formula; symmetry; case; functional; specific surface energy [J m⁻²]
Sc2TiRu3Si3; Amm2; (010) surface, 11.6 Å film; r²SCAN; 2.3